Compound  Space group  Case  Functional  Result  lab value
cadmium chloride (CdCl$_{2}$)  No. 166  sheet, 5-layer-thick film  PBE+D3(BJ)  cleavage energy 0.2 J m⁻²  -
Ge1 O5 Sr1 Ti1  No. 14  neutral Sr vacancy, cell size N$_{atoms}$ = 32  DFT-PBEsol  average outward displacement of the defect's nearest neighbors 0.049 Å; maximum host-atom displacement Δr$_{max}$ 0.324 Å  -
lithium zinc germanate (Li$_{2}$ZnGeO$_{4}$)  No. 12  -  MACE-MPA-0 (machine-learned potential)  lowest zone-center optical phonon frequency (negative if imaginary) 136.5 cm-1  -
Cu1 K1 Na4 Sb2  No. 166  -  SevenNet-0 (machine-learned potential)  E$_{form}$ -0.4 eV/atom  -
hafnium disilicide (HfSi$_{2}$)  No. 70  -  optB88-vdW  average DOS within approximately ±0.4 eV of the Fermi level 0.320 states/eV per atom  -
Mo1 Si1 Sn1(0001) surface  No. 153  9.3 Å thick film  DFT-PBEsol  work function φ 4.4 eV  -
2H-lanthanum dibromide  -  sheet, 4-layer-thick film  r2SCAN+D3(BJ)  work function φ 4.1 eV  -
NaCl-type barium oxide(001) surface  -  8.2 Å thick film  DFT (LDA)  calculated bandgap energy 2.1 eV  bulk BaO (rocksalt, Fm-3m): band gap = 4.0 eV
C15 TaV$_{2}$  -  Ti on the Ta site, site fraction 1/8  DFT-PBEsol  energy of substitution 0.6 eV  -
Ag1 Li1 Nb1 Ta1 Te6  No. 8  -  DFT-PBEsol  theoretical density 7.778 g/cm^3; average nearest-neighbour interatomic distance 2.778 Å; length of lattice vector a 15.29 Å; cell length b 3.646 Å; c-axis lattice parameter 8.843 Å; interaxial angle β in the conventional cell 90.80 degrees  -
Al1 Ga2 In1 S6  No. 146  -  DFT (LDA)  effective mass of electrons 0.12 m_0  -
Li1 O2 V1(11-20) surface  No. 166  5.5 Å thick film  DFT-r2SCAN  average DOS within approximately ±0.2 eV of the Fermi level 0.085 states/eV per atom  -
Bi1 Lu1 O1 S2  No. 129  sheet, 2-layer-thick film  PBE+D4  electron affinity (EA) 4.2 eV  -
Ga3 P1 Sb2(010) surface  No. 44  18.7 Å thick film  PBE+D3(BJ)  surface energy σ 0.7 J m⁻²  -
Ag2 Ni3 Sn2(001) surface  No. 12  15.2 Å thick film  DFT-PBE  calculated bandgap energy 0.0 eV  -
Al4 As2 Ga1 P3(11-20) surface  No. 160  5.9 Å thick film  DFT-PBEsol  average nearest-neighbour interatomic distance 2.372 Å; slab thickness between the outermost nuclei 4.533 Å; closest atom–atom distance 2.322 Å  -
Nb1 O4 Ti1  -  (100) film, thickness ≈ 13 Å, indexed as {110} in the underlying tetragonal cell  DFT-PBEsol  calculated bandgap energy 0.0 eV  -
B4 Rb4 S3 Se9  No. 1  -  PET-MAD-S 1.6+D3(BJ) (machine-learned potential)  average volume per atom 25 Å3/atom  -
CoSi2  -  (110) film, about 11 Å thick  RPBE  work function φ 4.8 eV  -
chalcopyrite CuInSe2  I-42d  (110) surface, 8.3 Å film  PBE+D3(BJ)  calculated bandgap energy 0.6 eV  bulk CuInSe2 (I-42d): band gap = 1.04 eV (298 K)
Cd2TeSe  P-4m2  neutral Cd vacancy, 32-atom cell  DFT-r2SCAN  average outward displacement of the defect's nearest neighbors -0.206 Å; maximum host-atom displacement Δr$_{max}$ 0.325 Å  -
B3 N2 P1  No. 8  Al on the B site (site 4 of 6), site fraction 1/18  DFT-PBE  length of lattice vector a 10.68 Å; cell length b 2.784 Å; c-axis lattice parameter 6.810 Å; mean separation between the doped site and its nearest neighbour (NN) 1.766 Å; per-atom volume change ΔV/V$_{0}$ 4.100 %  -
Ge1 Mo1 Si3 W1  No. 38  neutral Ge vacancy, 36-atom supercell, referenced to the pure elements  DFT-r2SCAN  ΔE$_{f}$ 2.1 eV  -
S3 Se1 Ta1 W1  No. 156  P on the Se site (next to 3 W), site fraction 1/6  DFT (LDA)  average DOS within approximately ±0.4 eV of the Fermi level 0.447 states/eV per atom  -
Ir  -  (001) film, about 10 Å thick, with Co for the outermost Ir  DFT-PBEsol  magnetization M 0.8 Bohr magnetons per atom  -
Al4 As1 P1 Sb2  No. 6  -  DFT-PBE  Vickers hardness (empirical model) 5.276 GPa; longitudinal sound velocity v$_{l}$ (polycrystalline) 5.386 km/s; speed of sound (shear waves, polycrystal) 3.087 km/s; elastic-constant Debye temperature T$_{D}$ 345.1 K  -
ditungsten carbide (W$_{2}$C)  No. 162  B on the C site (site 2 of 2), site fraction 1/9  DFT (LDA)  average DOS within approximately ±0.4 eV of the Fermi level 0.537 states/eV per atom  -
beta-indium monoselenide  -  sheet, 1-layer  PET-MAD-S 1.6+D3(BJ) (machine-learned potential)  cleavage energy 0.3 J m⁻²  -
B1 O4 Sb1(100) surface  No. 82  7.2 Å thick film  HSE06@PBE  calculated bandgap energy 4.7 eV  -
orthorhombic lanthanum lutetium oxide(001) surface  -  8.7 Å thick film  DFT-PBE  average nearest-neighbour interatomic distance 2.206 Å; slab thickness between the outermost nuclei 7.462 Å; closest atom–atom distance 2.098 Å  -
Ge3 Si1  No. 12  -  GFN1-xTB (tight binding)  calculated widest gap in the density of states around E$_{F}$ 0.210 eV; calculated gap between the highest occupied and lowest unoccupied levels 0.210 eV  -
Mo2 Ta2 W1(010) surface  No. 69  4.6 Å thick film  DFT-r2SCAN  work function φ 4.6 eV  -